Simulation summary

r²SCAN+rVV10 gives ReSi2CN3 in R3m a lowest zone-centre optical mode frequency of 135 cm⁻¹ and a frequency of the highest optical mode at the Γ point (LO–TO splitting included) of 1057 cm⁻¹.
r²SCAN+rVV10 predicts that alpha-SnS in Pnma has a lowest zone-centre optical mode frequency of 42 cm⁻¹ and a frequency of the highest optical mode at the Γ point (LO–TO splitting included) of 292 cm⁻¹.
r²SCAN+rVV10 predicts that Rb3AsO4 in Pnma has a lowest zone-centre optical mode frequency of 42 cm⁻¹ and a frequency of the highest optical mode at the Γ point (LO–TO splitting included) of 839 cm⁻¹.
r²SCAN+rVV10 predicts that monoclinic Tl₂C₂O₄ in P2₁/c has a lowest zone-centre optical mode frequency of 39 cm⁻¹ and a frequency of the highest optical mode at the Γ point (LO–TO splitting included) of 1647 cm⁻¹.
r²SCAN+rVV10 predicts that orthorhombic AlVO₄ in Cmcm has a lowest zone-centre optical mode frequency of 191 cm⁻¹, a frequency of the highest optical mode at the Γ point (LO–TO splitting included) of 1061 cm⁻¹ and a mean wavenumber of the polar vibrational modes of 436 cm⁻¹.
r²SCAN+rVV10 gives orthorhombic Rb₂PdAs₂ in Cmcm a lowest zone-centre optical mode frequency of 47 cm⁻¹ and a frequency of the highest optical mode at the Γ point (LO–TO splitting included) of 288 cm⁻¹.
r²SCAN+rVV10 gives ZrTiS4 in P2/m a lowest zone-centre optical mode frequency of 49 cm⁻¹ and a frequency of the highest optical mode at the Γ point (LO–TO splitting included) of 371 cm⁻¹.
r²SCAN+rVV10 predicts that cubic K₃AlF₆ has a lowest zone-centre optical mode frequency of -86 cm⁻¹ and a frequency of the highest optical mode at the Γ point (LO–TO splitting included) of 678 cm⁻¹.